Calculated properties

Within r2SCAN molecular dynamics, one impact of a neutral 15 eV Ar atom on Br-terminated Si(100)-(2×1) (one Br per dimer atom) (incident along the normal, on a line that passes 0.93 Å from Br 2.1 Å above the top and 0.70 Å from Si at the top, slab at 0 K) (remark: one trajectory, not a mean) is found to have a kinetic energy of the atoms that stay (at the run's end, after 519 fs) of 2.47 eV, a gain in potential energy (at the run's end, after 519 fs) of 6.23 eV and an energy carried off by the damping that stands for the surrounding solid (at the run's end, after 519 fs) of 2.66 eV.
Within r2SCAN+rVV10, a free-standing (010) slab of polar orthorhombic (Pca21) HfO2 with 4 cation layers (polar c axis, bare surfaces) (remark: not checked against measurements; it may have no barrier to the lower form; only metastable) is found to have an effective coordination number in cation layer 1 (counted from the surface, mean of both faces) of 5.4 and an effective coordination number in cation layer 2 (counted from the surface, mean of both faces) of 6.9.
Within transition-state theory on r2SCAN+rVV10, the reaction O-H* + Ru(PhEt)(Et-chd) → O-Ru(PhEt)(Et-chd·H)* (Ru(PhEt)(Et-chd) = (1-ethyl-1,4-cyclohexadiene)(ethylbenzene)ruthenium) on hydroxylated m-ZrO2(-111), bridging OH coverage 4.5 nm⁻² (surface cell area 1.33 nm², p = 10 Pa) (remark: this method missed its lab check on sticking probabilities; a lower path may exist; with estimated vibrations) is found to have a log10 of the prefactor of the reaction from the adsorbed state in s⁻¹ (250 °C) of 12.2 and a log10 of the rate constant of the reaction from the adsorbed state in s⁻¹ (250 °C) of -0.7.
The Mg-N pair (MgSi–NC) in 4H-silicon carbide (4H polytype, charge -1, Cs symmetry, atom: the defect's N, with 3 Si and 1 Mg as neighbours) was studied in r²SCAN, where its on-site force constant (stiffest axis, with all other atoms held) equals 24.8 eV/Å², its on-site force constant (middle axis, with all other atoms held) equals 23.8 eV/Å² and its on-site force constant (softest axis, with all other atoms held) equals 16.7 eV/Å².
Within r²SCAN, an O atom (bonded to 1 In and 2 Zn; to 2 In and 2 Zn without the defect; 2.00 Å from the defect) at interstitial H (charge -1; as a hydroxyl; nearest metals In at 2.5 Å, Zn at 2.7 Å, In at 2.8 Å, In at 2.8 Å and In at 3.1 Å) in amorphous indium gallium zinc oxide with an atomic ratio of In:Ga:Zn = 2:1:3 (remark: such values missed their lab check; a learned potential made the glass; it may ionize in a larger cell; metals trap two of the electrons, and in HSE06 such forms are almost never as stable as charge +1; includes a lasting rearrangement of the glass) is found to have a quadrupole coupling C_Q of ¹⁷O of 4.39 MHz and a field-gradient asymmetry η of 0.79.
Within ωB97M-V//ωB97X-D3(BJ), gaseous GaS (name: gallium monosulfide) (remark: not checked against measurements) is found to have a vertical ionization energy of 9.29 eV, an adiabatic ionization energy of 8.84 eV, a vertical electron affinity of 2.70 eV and an anion vertical detachment energy of 2.74 eV.
Within r2SCAN+rVV10, ClF3 adsorbed on hydroxylated hexagonal La2O3(0001), with 10.0 OH per nm² (coverage 0.83 per nm², intact) (remark: one of several forms of this termination; the surface is metastable, as it has a lower form; at best metastable, as a reacted form is lower in r2SCAN+rVV10) is found to have a shortest bond from adsorbate F to surface La of 2.61 Å, a shortest bond from adsorbate Cl to surface O of 1.78 Å, a shortest hydrogen bond (O-H···F, from the surface's H to the acceptor) of 2.08 Å and a largest change in Cl-F bond length on adsorption of 0.247 Å.
the reaction Ti(N(CH3)2)3(Cp)* + H* → Ti(N(CH3)2)3* + CpH* on Al-terminated γ-TiAl(110) was studied in harmonic transition-state theory on optB88-vdW//rev-vdW-DF2 (remark: the same calculation in rev-vdW-DF2 missed its lab check on barriers; the program warned about an electronic state; only an estimate, as no saddle converged), where its log10 of the forward rate constant in s⁻¹ (200 °C, per site at unit coverages) equals -6.6, its log10 of the forward rate constant in s⁻¹ (300 °C, per site at unit coverages) equals -3.1, its log10 of the forward rate constant in s⁻¹ (400 °C, per site at unit coverages) equals -0.7 and its log10 of the backward rate constant in s⁻¹ (300 °C, per site at unit coverages) equals -5.6.
Within HSE06 on r2SCAN geometries, an O atom (bonded to 2 In and 1 Zn; 3.16 Å from the defect) at interstitial H (charge -1; as H on metal; nearest metals Zn at 1.7 Å, In at 1.8 Å, Ga at 3.0 Å, Zn at 3.0 Å and Ga at 3.5 Å) in InGaZnO4 quenched into the amorphous state at 270 K ps⁻¹ (remark: such values missed their lab check; a learned potential made the glass; usually not the lowest form at this charge) is found to have a quadrupole coupling C_Q of ¹⁷O of 5.85 MHz.
Within r²SCAN, polar orthorhombic (Pca21) HfO2 with N on 3.12% of the anion sites and compensating vacancies on 1.56% of the O sites (no applied stress or strain, modeled with a Hf32O61N2 cell) (remark: not checked against measurements) is found to have a Hill bulk modulus of 225 GPa and a Hill shear modulus of 114 GPa.
the homogeneous gas reaction in which SiHCl3 and Al(C2H5)3 swap ligands to yield SiCl3CH2CH3 and AlH(C2H5)2 was studied in r2SCAN-D4//ωB97X-D3(BJ) (remark: not checked against measurements), where its reaction enthalpy at 298 K equals -27.7 kJ/mol.
Within transition-state theory on optB88-vdW//r2SCAN+rVV10, tetrakis(dimethylamido)hafnium adsorbed on a full inhibitor layer of aniline (bound by aniline + OH* → C6H6N* + H2O; 2.7 per nm²), less one molecule per cell, on model native oxide of Mo: a-MoO3, 4.1 OH nm⁻² (surface cell area 1.46 nm², p = 10 Pa) (remark: not checked against measurements; one patch of a glass that a learned potential made; with estimated vibrations) is found to have a log10 of the equilibrium fractional coverage by the intact molecule, ignoring reactions (250 °C) of 0.0.